We ran r²SCAN on Cr2NPtV (space group P4/mmm, No. 123) and found that its intraband plasma frequency is 4.15 eV, its root-mean-square Fermi velocity is 3.83 ×10⁵ m/s, its ρλ is 12.1 ×10⁻¹⁶ Ω m², its minimum plasma energy ħω_p is 4.13 eV, its highest plasma frequency ωp in any direction is 4.16 eV and its resistivity–mean free path product along the best axis is 10.5 ×10⁻¹⁶ Ω m². When ordered Sr0.5Ca0.5Pt5 (space group Pmmm, No. 47) is calculated with r²SCAN, the intraband plasma frequency is 4.78 eV, the root-mean-square Fermi velocity is 5.59 ×10⁵ m/s, the ρλ is 12.8 ×10⁻¹⁶ Ω m², the minimum plasma energy ħω_p is 4.41 eV, the highest plasma frequency ωp in any direction is 5.40 eV and the resistivity–mean free path product along the best axis is 9.46 ×10⁻¹⁶ Ω m². We ran r²SCAN on In2MgSr (space group P4/mmm, No. 123) and found that its intraband plasma frequency is 5.98 eV, its root-mean-square Fermi velocity is 11.0 ×10⁵ m/s, its ρλ is 16.0 ×10⁻¹⁶ Ω m², its minimum plasma energy ħω_p is 4.01 eV, its highest plasma frequency ωp in any direction is 6.76 eV and its resistivity–mean free path product along the best axis is 13.1 ×10⁻¹⁶ Ω m². We ran r²SCAN on Au3La2Rh2 (space group C2/m, No. 12) and found that its intraband plasma frequency is 3.10 eV, its root-mean-square Fermi velocity is 4.24 ×10⁵ m/s, its ρλ is 23.6 ×10⁻¹⁶ Ω m², its minimum plasma energy ħω_p is 2.65 eV, its highest plasma frequency ωp in any direction is 3.58 eV and its resistivity–mean free path product along the best axis is 19.4 ×10⁻¹⁶ Ω m². When Pd4PtTa2 (space group C2/m, No. 12) is calculated with r²SCAN, the intraband plasma frequency is 3.50 eV, the root-mean-square Fermi velocity is 3.87 ×10⁵ m/s, the ρλ is 17.3 ×10⁻¹⁶ Ω m², the minimum plasma energy ħω_p is 2.69 eV, the highest plasma frequency ωp in any direction is 4.13 eV and the resistivity–mean free path product along the best axis is 11.9 ×10⁻¹⁶ Ω m². When Ag5Ca4Sc (space group P4/mmm, No. 123) is calculated with r²SCAN, the intraband plasma frequency is 5.19 eV, the root-mean-square Fermi velocity is 5.61 ×10⁵ m/s, the ρλ is 11.3 ×10⁻¹⁶ Ω m², the minimum plasma energy ħω_p is 4.62 eV, the highest plasma frequency ωp in any direction is 5.45 eV and the resistivity–mean free path product along the best axis is 10.6 ×10⁻¹⁶ Ω m². When AuNiZr (space group I4mm, No. 107) is calculated with r²SCAN, the intraband plasma frequency is 4.33 eV, the root-mean-square Fermi velocity is 5.59 ×10⁵ m/s, the ρλ is 15.0 ×10⁻¹⁶ Ω m², the minimum plasma energy ħω_p is 3.88 eV, the highest plasma frequency ωp in any direction is 4.54 eV and the resistivity–mean free path product along the best axis is 14.2 ×10⁻¹⁶ Ω m². We ran r²SCAN on MnNb2Ti (space group I4/mmm, No. 139) and found that its intraband plasma frequency is 4.85 eV, its root-mean-square Fermi velocity is 4.27 ×10⁵ m/s, its ρλ is 9.62 ×10⁻¹⁶ Ω m², its minimum plasma energy ħω_p is 3.28 eV, its highest plasma frequency ωp in any direction is 5.47 eV and its resistivity–mean free path product along the best axis is 7.57 ×10⁻¹⁶ Ω m². We ran r²SCAN on As3LaV (space group Pbcm, No. 57) and found that its intraband plasma frequency is 3.52 eV, its root-mean-square Fermi velocity is 5.23 ×10⁵ m/s, its ρλ is 24.1 ×10⁻¹⁶ Ω m², its minimum plasma energy ħω_p is 0.61 eV, its highest plasma frequency ωp in any direction is 4.65 eV and its resistivity–mean free path product along the best axis is 15.7 ×10⁻¹⁶ Ω m². When AlInMg (space group C2/m, No. 12) is calculated with r²SCAN, the intraband plasma frequency is 8.35 eV, the root-mean-square Fermi velocity is 11.6 ×10⁵ m/s, the ρλ is 8.84 ×10⁻¹⁶ Ω m², the minimum plasma energy ħω_p is 6.86 eV, the highest plasma frequency ωp in any direction is 9.01 eV and the resistivity–mean free path product along the best axis is 7.86 ×10⁻¹⁶ Ω m². We ran r²SCAN on BNZr4 (space group Imma, No. 74) and found that its intraband plasma frequency is 2.59 eV, its root-mean-square Fermi velocity is 3.68 ×10⁵ m/s, its ρλ is 28.5 ×10⁻¹⁶ Ω m², its minimum plasma energy ħω_p is 2.40 eV, its highest plasma frequency ωp in any direction is 2.83 eV and its resistivity–mean free path product along the best axis is 25.9 ×10⁻¹⁶ Ω m². We ran r²SCAN on AgBa2Ge4In3 (space group P-4m2, No. 115) and found that its intraband plasma frequency is 4.08 eV, its root-mean-square Fermi velocity is 6.86 ×10⁵ m/s, its ρλ is 25.8 ×10⁻¹⁶ Ω m², its minimum plasma energy ħω_p is 1.35 eV, its highest plasma frequency ωp in any direction is 4.90 eV and its resistivity–mean free path product along the best axis is 18.7 ×10⁻¹⁶ Ω m². We ran r²SCAN on CaCuSn2 (space group Immm) and found that its intraband plasma frequency is 3.76 eV, its root-mean-square Fermi velocity is 6.70 ×10⁵ m/s, its ρλ is 24.5 ×10⁻¹⁶ Ω m², its minimum plasma energy ħω_p is 3.01 eV, its highest plasma frequency ωp in any direction is 4.28 eV and its resistivity–mean free path product along the best axis is 18.4 ×10⁻¹⁶ Ω m². We ran r²SCAN on CdIn2Na (space group Cmcm, No. 63) and found that its intraband plasma frequency is 4.67 eV, its root-mean-square Fermi velocity is 9.61 ×10⁵ m/s, its ρλ is 22.6 ×10⁻¹⁶ Ω m², its minimum plasma energy ħω_p is 4.06 eV, its highest plasma frequency ωp in any direction is 5.20 eV and its resistivity–mean free path product along the best axis is 18.7 ×10⁻¹⁶ Ω m². We ran r²SCAN on Ge2In3RuSc3 (space group P-62m, No. 189) and found that its intraband plasma frequency is 2.19 eV, its root-mean-square Fermi velocity is 3.43 ×10⁵ m/s, its ρλ is 37.9 ×10⁻¹⁶ Ω m², its minimum plasma energy ħω_p is 2.00 eV, its highest plasma frequency ωp in any direction is 2.53 eV and its resistivity–mean free path product along the best axis is 27.3 ×10⁻¹⁶ Ω m². We ran r²SCAN on manganese monogermanide (MnGe) (space group P63/mmc, No. 194) and found that its intraband plasma frequency is 5.70 eV, its root-mean-square Fermi velocity is 8.75 ×10⁵ m/s, its ρλ is 13.8 ×10⁻¹⁶ Ω m², its minimum plasma energy ħω_p is 5.22 eV, its highest plasma frequency ωp in any direction is 5.93 eV and its resistivity–mean free path product along the best axis is 12.9 ×10⁻¹⁶ Ω m². We ran r²SCAN on Al2MgSr6 (space group Immm, No. 71) and found that its intraband plasma frequency is 1.61 eV, its root-mean-square Fermi velocity is 2.67 ×10⁵ m/s, its ρλ is 54.2 ×10⁻¹⁶ Ω m², its minimum plasma energy ħω_p is 1.33 eV, its highest plasma frequency ωp in any direction is 1.87 eV and its resistivity–mean free path product along the best axis is 40.8 ×10⁻¹⁶ Ω m². We ran r²SCAN on Li2N2Pu (space group P-3m1, No. 164) and found that its intraband plasma frequency is 1.29 eV, its root-mean-square Fermi velocity is 2.18 ×10⁵ m/s, its ρλ is 79.3 ×10⁻¹⁶ Ω m², its minimum plasma energy ħω_p is 0.53 eV, its highest plasma frequency ωp in any direction is 1.54 eV and its resistivity–mean free path product along the best axis is 57.5 ×10⁻¹⁶ Ω m². When Ag5Au3 (space group Cmmm, No. 65) is calculated with r²SCAN, the intraband plasma frequency is 8.07 eV, the root-mean-square Fermi velocity is 13.0 ×10⁵ m/s, the ρλ is 10.2 ×10⁻¹⁶ Ω m², the minimum plasma energy ħω_p is 7.91 eV, the highest plasma frequency ωp in any direction is 8.30 eV and the resistivity–mean free path product along the best axis is 9.63 ×10⁻¹⁶ Ω m². When Al3Au4GeLa2 (space group P-4m2, No. 115) is calculated with r²SCAN, the intraband plasma frequency is 4.75 eV, the root-mean-square Fermi velocity is 6.05 ×10⁵ m/s, the ρλ is 14.0 ×10⁻¹⁶ Ω m², the minimum plasma energy ħω_p is 3.19 eV, the highest plasma frequency ωp in any direction is 5.36 eV and the resistivity–mean free path product along the best axis is 11.4 ×10⁻¹⁶ Ω m². We ran r²SCAN on Zr3Rh4As4 (space group Pm) and found that its intraband plasma frequency is 1.89 eV, its root-mean-square Fermi velocity is 1.90 ×10⁵ m/s, its ρλ is 28.9 ×10⁻¹⁶ Ω m², its minimum plasma energy ħω_p is 1.39 eV, its highest plasma frequency ωp in any direction is 2.42 eV and its resistivity–mean free path product along the best axis is 19.6 ×10⁻¹⁶ Ω m². We ran r²SCAN on Ag5AuIn2 (space group Pbam, No. 55) and found that its intraband plasma frequency is 7.41 eV, its root-mean-square Fermi velocity is 11.9 ×10⁵ m/s, its ρλ is 11.0 ×10⁻¹⁶ Ω m², its minimum plasma energy ħω_p is 7.27 eV, its highest plasma frequency ωp in any direction is 7.54 eV and its resistivity–mean free path product along the best axis is 10.7 ×10⁻¹⁶ Ω m². When Ba5Ge2Sn (space group I4/mcm, No. 140) is calculated with r²SCAN, the intraband plasma frequency is 0.88 eV, the root-mean-square Fermi velocity is 2.21 ×10⁵ m/s, the ρλ is 164 ×10⁻¹⁶ Ω m², the minimum plasma energy ħω_p is 0.42 eV, the highest plasma frequency ωp in any direction is 1.04 eV and the resistivity–mean free path product along the best axis is 122 ×10⁻¹⁶ Ω m². When CaCu2AlS4 (space group I-42m) is calculated with r²SCAN, the intraband plasma frequency is 1.62 eV, the root-mean-square Fermi velocity is 2.38 ×10⁵ m/s, the ρλ is 46.9 ×10⁻¹⁶ Ω m², the minimum plasma energy ħω_p is 0.65 eV, the highest plasma frequency ωp in any direction is 1.93 eV and the resistivity–mean free path product along the best axis is 33.1 ×10⁻¹⁶ Ω m². When BaBi5 (space group Cmmm, No. 65) is calculated with r2SCAN+rVV10, the intraband plasma frequency is 4.88 eV, the root-mean-square Fermi velocity is 7.66 ×10⁵ m/s, the ρλ is 17.0 ×10⁻¹⁶ Ω m², the minimum plasma energy ħω_p is 4.11 eV, the highest plasma frequency ωp in any direction is 5.47 eV and the resistivity–mean free path product along the best axis is 14.0 ×10⁻¹⁶ Ω m². We ran r²SCAN on Ni6CuAl5 (space group Immm) and found that its intraband plasma frequency is 5.90 eV, its root-mean-square Fermi velocity is 5.76 ×10⁵ m/s, its ρλ is 8.48 ×10⁻¹⁶ Ω m², its minimum plasma energy ħω_p is 5.52 eV, its highest plasma frequency ωp in any direction is 6.19 eV and its resistivity–mean free path product along the best axis is 8.02 ×10⁻¹⁶ Ω m². When HfNa2SnTe4 (space group P2/m, No. 10) is calculated with r2SCAN+rVV10, the intraband plasma frequency is 0.34 eV, the root-mean-square Fermi velocity is 2.07 ×10⁵ m/s, the ρλ is 956 ×10⁻¹⁶ Ω m², the minimum plasma energy ħω_p is 0.15 eV, the highest plasma frequency ωp in any direction is 0.42 eV and the resistivity–mean free path product along the best axis is 614 ×10⁻¹⁶ Ω m². We ran r²SCAN on MgAuO2 (space group Cmmm) and found that its intraband plasma frequency is 0.98 eV, its root-mean-square Fermi velocity is 1.94 ×10⁵ m/s, its ρλ is 133 ×10⁻¹⁶ Ω m², its minimum plasma energy ħω_p is 0.72 eV, its highest plasma frequency ωp in any direction is 1.26 eV and its resistivity–mean free path product along the best axis is 86.0 ×10⁻¹⁶ Ω m². We ran r²SCAN on Tm2Pt (space group Pnma) and found that its intraband plasma frequency is 2.53 eV, its root-mean-square Fermi velocity is 2.66 ×10⁵ m/s, its ρλ is 21.9 ×10⁻¹⁶ Ω m², its minimum plasma energy ħω_p is 1.77 eV, its highest plasma frequency ωp in any direction is 3.15 eV and its resistivity–mean free path product along the best axis is 14.3 ×10⁻¹⁶ Ω m². We ran r²SCAN on Ca3Cu3Pt (space group C2/m, No. 12) and found that its intraband plasma frequency is 3.34 eV, its root-mean-square Fermi velocity is 5.38 ×10⁵ m/s, its ρλ is 25.3 ×10⁻¹⁶ Ω m², its minimum plasma energy ħω_p is 2.83 eV, its highest plasma frequency ωp in any direction is 3.63 eV and its resistivity–mean free path product along the best axis is 22.0 ×10⁻¹⁶ Ω m². We ran r²SCAN on V2Fe4GeSi (space group P4/mmm) and found that its intraband plasma frequency is 3.61 eV, its root-mean-square Fermi velocity is 4.07 ×10⁵ m/s, its ρλ is 16.3 ×10⁻¹⁶ Ω m², its minimum plasma energy ħω_p is 3.26 eV, its highest plasma frequency ωp in any direction is 4.22 eV and its resistivity–mean free path product along the best axis is 12.4 ×10⁻¹⁶ Ω m². We ran r²SCAN on CuPd6Ta (space group P4/mmm, No. 123) and found that its intraband plasma frequency is 4.16 eV, its root-mean-square Fermi velocity is 3.85 ×10⁵ m/s, its ρλ is 12.6 ×10⁻¹⁶ Ω m², its minimum plasma energy ħω_p is 4.07 eV, its highest plasma frequency ωp in any direction is 4.32 eV and its resistivity–mean free path product along the best axis is 10.8 ×10⁻¹⁶ Ω m².